First-principles data

## Na<sub>2</sub>FeRhO<sub>6</sub> (space group R3)
PBEsol results
remark: the magnetic order is undecided
maximum local magnetic moment: 1.76 Bohr magnetons
μ<sub>0M</sub>: 0.10 T
lowest energy among non-FM spin configurations, referenced to FM: 0.0 meV per magnetic atom

## Rb2MoI2Cl4 (space group I4/mmm)
r2SCAN+U+rVV10 results
maximum local magnetic moment: 1.44 Bohr magnetons
μ<sub>0M</sub>: 0.00 T
lowest energy among non-FM spin configurations, referenced to FM: -6 meV per magnetic atom

## Ti<sub>3</sub>SnN (space group Pm-3m)
PBE results
maximum local magnetic moment: 0.37 Bohr magnetons
μ<sub>0M</sub>: 0.29 T
modulus of the electron spin polarization P(E<sub>F</sub>): 46 %
lowest energy among non-FM spin configurations, referenced to FM: 9 meV per magnetic atom

## Eu2YBe2Si4 (space group Cmmm)
r2SCAN results
maximum local magnetic moment: 6.69 Bohr magnetons
μ<sub>0M</sub>: 0.98 T
modulus of the electron spin polarization P(E<sub>F</sub>): 47 %
lowest energy among non-FM spin configurations, referenced to FM: 7 meV per magnetic atom